Calculated properties

According to r2SCAN meta-GGA, the (110) surface plane of tetragonal VRh<sub>2</sub>Ga intermetallic (#123) (5.9 Å film) has a D(E) averaged from about 0.2 eV below to about 0.2 eV above E<sub>F</sub> of 0.810 states/eV per atom. At the HSE06 hybrid DFT level, a (001)-oriented film of calcium indium iridium germanide (CaIn<sub>2</sub>Ir<sub>4</sub>Ge<sub>4</sub>) (about 13 Å thick (on the ordered crystal's own axes), with Si for the outermost Ge) shows a D(E) averaged from about 0.2 eV below to about 0.2 eV above E<sub>F</sub> of 0.270 states/eV per atom. At the rev-vdW-DF2 level, monoclinic palladium niobium sulfide (PdNb<sub>2</sub>S<sub>6</sub>) (#12) shows a D(E) averaged from about 0.2 eV below to about 0.2 eV above E<sub>F</sub> of 0.161 states/eV per atom. At the rev-vdW-DF2 level, a (100)-oriented film of LaIrAl<sub>3</sub> intermetallic (about 9 Å thick) (remark: doubtful) shows a D(E) averaged from about 0.2 eV below to about 0.2 eV above E<sub>F</sub> of 0.622 states/eV per atom. At the r2SCAN+SOC level, the (101) surface plane of tetragonal magnesium tantalum nitride (MgTaN<sub>2</sub>) (#141) (7.7 Å film) shows a D(E) averaged from about 0.2 eV below to about 0.2 eV above E<sub>F</sub> of 0.165 states/eV per atom. At the HSE06 hybrid DFT level, tetragonal BaCuGa<sub>3</sub> intermetallic (#107) shows a D(E) averaged from about 0.2 eV below to about 0.2 eV above E<sub>F</sub> of 0.347 states/eV per atom. At the HSE06 hybrid DFT level, the (110) surface of Ru3Ir2NiAl2 (P4/mmm) (7.7 Å film) shows a D(E) averaged from about 0.2 eV below to about 0.2 eV above E<sub>F</sub> of 0.746 states/eV per atom. According to r2SCAN meta-GGA, tetragonal rubidium sodium mercury fluoride (Rb<sub>2</sub>NaHgF<sub>6</sub>) (#87) has a D(E) averaged from about 0.2 eV below to about 0.2 eV above E<sub>F</sub> of 0.788 states/eV per atom. According to WC, the (010) surface plane of orthorhombic Co<sub>5</sub>NiGa<sub>6</sub> intermetallic (#65) (12.0 Å film) has a D(E) averaged from about 0.2 eV below to about 0.2 eV above E<sub>F</sub> of 0.560 states/eV per atom and a largest atomic spin magnetic moment of 0.012 Bohr magnetons. At the v2-sregTM level, tetragonal Zr<sub>2</sub>PdGa intermetallic (#123) shows a D(E) averaged from about 0.2 eV below to about 0.2 eV above E<sub>F</sub> of 0.706 states/eV per atom. According to v2-sregTM, tetragonal barium gold germanide (BaAu<sub>3</sub>Ge) (#107) has a D(E) averaged from about 0.2 eV below to about 0.2 eV above E<sub>F</sub> of 0.431 states/eV per atom. According to r2SCAN meta-GGA, the (11-20) surface of RuCo3Cu (R3m) (5.1 Å film) has a D(E) averaged from about 0.2 eV below to about 0.2 eV above E<sub>F</sub> of 0.833 states/eV per atom, an electron spin polarization in an energy window around E<sub>F</sub> of -40.66 % and a largest atomic spin magnetic moment of 2.018 Bohr magnetons. According to r2SCAN meta-GGA, a (001)-oriented film of Au<sub>5</sub>Zn<sub>2</sub>Ga<sub>2</sub> intermetallic (about 10 Å thick (on the ordered crystal's own axes), with Pt for the outermost Au) has a D(E) averaged from about 0.2 eV below to about 0.2 eV above E<sub>F</sub> of 0.232 states/eV per atom. According to GGA-PBEsol, the (11-20) surface plane of hexagonal LaInAl intermetallic (#187) (9.5 Å film) has a D(E) averaged from about 0.2 eV below to about 0.2 eV above E<sub>F</sub> of 0.857 states/eV per atom. At the r2SCAN+SOC level, the (100) surface plane of tetragonal palladium platinum germanide (PdPtGe) (#129) (3.8 Å film) (remark: doubtful) shows a D(E) averaged from about 0.2 eV below to about 0.2 eV above E<sub>F</sub> of 0.369 states/eV per atom. According to GGA-PBEsol, the (10-11) surface plane of rhombohedral Sr<sub>4</sub>In<sub>2</sub>Ga intermetallic (#166) (4.8 Å film) has a D(E) averaged from about 0.2 eV below to about 0.2 eV above E<sub>F</sub> of 1.603 states/eV per atom.